RPBE gives W on the Si site at the (110) twin boundary in MnP-type NiSi (one segregated atom for every 0.68 nm² of boundary) (remark: not checked against measurements) an E_seg,min (from a substitutional site in bulk NiSi, negative if bound) of -1.32 eV.